Q: What does r2SCAN with a full core hole give for an O atom (of a hydroxyl; neighbours Ga at 1.94 Å (which has 5 O), Ga at 2.01 Å (5 O); H at 0.983 Å; 0.98 Å from the defect) at interstitial H (charge +1; as a hydroxyl; nearest metals Ga at 2.4 Å, Ga at 2.5 Å, Zn at 2.8 Å, Zn at 2.9 Å and Zn at 3.3 Å) in amorphous Ga-Zn oxide (Ga:Zn = 2:1) (remark: such values missed their lab check; a learned potential made the glass; includes a lasting rearrangement of the glass)?
A: The O K-edge XAS onset shift vs. the same atom in the defect-free structure is 1.96 eV and the O K-edge XAS centroid shift vs. the same atom in the defect-free structure is 0.90 eV.

Q: What does HSE06-D3(BJ)//r2SCAN+rVV10 give for the etch step (*O)SiF3 + HF(g) → *OH + SiF4(g) (HF breaking the last Si-O back bond; once the site has reacted with 2 HF) on α-SiO2 (cristobalite) (101) functionalized with 4.9 NH2 groups per nm² (computational cell spanning 1.63 nm² in the surface plane) (remark: the surface is metastable, as it has a lower form)?
A: The calculated HOMO–LUMO gap of the thin slab before the step, including surface states is 6.13 eV, the slab HOMO energy vs. vacuum before the reaction step is -6.96 eV, the lowest unoccupied orbital energy of the initial slab on the absolute vacuum scale is -0.83 eV, the calculated E_g of the thin slab at the TS, surface states included is 6.23 eV, the calculated E_g (thin slab with surface states, after the step, any gaseous product desorbed) is 6.07 eV and the E_HOMO − E_vac of the slab (after the step, any gaseous product desorbed) is -6.80 eV.

Q: What does HSE06 ΔSCF on r2SCAN+rVV10 geometries give for an O atom (in HO2; bonded to O, and to Ti of the surface; accepting an H bond from O) of the adsorbed product of the step OH* + H2O2 → OOH* + H2O on hydroxylated anatase TiO2(001) slab with 4.7 terminally bound OH per nm² of surface (coverage 0.78 × 10¹⁴ cm⁻²) (remark: not checked against measurements; the real surface's full reconstruction is left out; the product may have lower forms; less sure, as electrons probably drifted into a level that the hole pulls down)?
A: The ΔBE(O 1s) vs. O bonded to H and O in H2O2(g) is -2.81 eV.

Task: estimate the DD-r2SCAN result for a Hf_Al-Zr_Al pair in wurtzite aluminium nitride (P6_3mc) (ground-state configuration in each charge state) (remark: not checked against measurements).
Answer: (0/-1) thermodynamic transition level above the valence band edge 5.53 eV, pressure coefficient of the energy separation from the VBM up to the (0/-1) level 7 meV/GPa and pressure coefficient of E_C − ε(0/-1) 37 meV/GPa

Task: estimate the RPBE//rev-vdW-DF2 result for Hf(CH3O)(MeCp) adsorbed on Hf/N-terminated HfN(100) (remark: the same calculation in rev-vdW-DF2 missed its lab check).
Answer: reaction energy to form it from solid hafnium and gaseous CH4, H2O and H2 6.37 eV

Q: What does DFT-r2SCAN give for an In atom (bonded to 5 O; to 6 O without the defect; 3.62 Å from the defect) at an O vacancy holding one H (charge -1; as H on metal; the missing O was bonded to 1 In and 2 Ga; nearest metals Ga at 1.3 Å, Ga at 2.0 Å, In at 2.2 Å, Ga at 3.5 Å and Ga at 3.6 Å) in amorphous indium-gallium oxide (1:5 In:Ga) (remark: not checked against measurements; a learned potential made the glass; metals trap two of the electrons, and in HSE06 such forms are almost never as stable as charge +1; without the cell's charged background, about 0.2 eV higher per unit of positive charge; with the core hole its sign may differ)?
A: The initial-state In 1s binding energy relative to the average for indium in the defect-free film is 0.14 eV and the initial-state contribution to the In 1s binding energy shift, referenced to the same atom with no defect present is -0.03 eV.

Q: What does PBEsol on r2SCAN geometries give for the recoil ejection of GeBr2 from the surface of bare p(2×2) buckled-dimer (100) surface of germanium modified by adding 12.5 bromine atoms per square nanometer (surface-normal impulse toward the vacuum on all of GeBr2, linked to the slab by 2 Ge–Ge bonds, its Ge located 1.57 Å below the uppermost atom, 1.28 nm² cell at 0 K) (remark: the same calculation in r2SCAN missed its lab check on differences between elements' cohesive energies)?
A: The unrelaxed removal energy of neutral GeBr2 (all atoms fixed) is 2.05 eV.

Task: estimate the r2SCAN + transition-state theory with a kT/h prefactor result for a Ga dangling bond back-bonded to three As atoms near the Al2O3/In0.5Ga0.5As(110) interface (1.2 Å into the In0.5Ga0.5As from interface 1, the upper (110) face of In0.5Ga0.5As against Al2O3, total charge +1, reaction: Ga-H + H in a bond of the channel → bare Ga + H2) (remark: one path at one site in one model; the bonds that change differ from those named; not checked against measurements).
Answer: log10 of the ZPE-corrected reverse rate constant in s⁻¹ at 125 °C -1.8 and log10 of the ZPE-corrected reverse rate constant in s⁻¹ at 400 °C 4.4

Q: What does DFT-r2SCAN give for an Y_Zr-Y_Zr pair in ordered Hf0.5Zr0.5O2 (Pc) (defect with net charge 0 in the polar orthorhombic polymorph, (001) planes occupied alternately by hafnium and zirconium)?
A: The Bader partial charge q on one oxygen atom lying 1.1 Å from the defect center is -1.35 e, the Bader partial charge q on one oxygen atom lying 1.9 Å from the defect center is -1.34 e, the Bader partial charge q on one oxygen atom lying 2.4 Å from the defect center is -1.33 e, the q_Bader(O) averaged over 2 atoms 2.8 Å from the defect center is -1.35 e, the Bader partial charge q on one oxygen atom lying 3.0 Å from the defect center is -0.75 e and the Bader partial charge q on one hafnium atom lying 3.1 Å from the defect center is 2.65 e.

Task: estimate the ωB97X-D3(BJ) result for the gas-phase abstraction Rh(C2H4)2(acac) + O → Rh(CH3C(O)CHC(CH2)O)(C2H4)2 + OH (acac: acetylacetonate).
Answer: reaction entropy change ΔS at 298 K and a pressure of 1 bar 24.9 J/(mol K) and change in zero-point energy on reaction -12.7 kJ/mol

Q: What does ωB97M-V/SMD//B3LYP-D4 give for the reaction of Si(NHSiH3)2(OH)-NHSiH3 (cluster model of silicon nitride) with acetic acid in water that cleaves the Si-N bond (associative pathway, 3 additional explicit waters, etchant concentration 1 mol/L) (remark: this method missed its lab check)?
A: The electronic energy ΔE of the prereaction complex referenced to the free reactants is -40.2 kJ/mol, the electronic energy of the Si–O bond-forming first transition state with respect to the separated reactants is -16.0 kJ/mol, the ΔE_elec of the intermediate (adduct) vs. separated reactants is -59.2 kJ/mol, the second-step (Si–N bond scission) transition-state electronic energy relative to the reactants at infinite separation is -32.8 kJ/mol and the product complex (PC) electronic energy relative to infinitely separated reactants is -55.0 kJ/mol.

Task: estimate the ωB97M-V//r2SCAN+rVV10 result for the reaction Hf* + F* + Hhfac(g) → Hf(hfac)* + HF(g) at a top Hf atom (originally bonded to 6 F) on (-111) facet of HfF4 (simulation cell with a 1.78 nm² cross-section parallel to the surface) (remark: not checked against measurements).
Answer: ΔE of ligand uptake -0.64 eV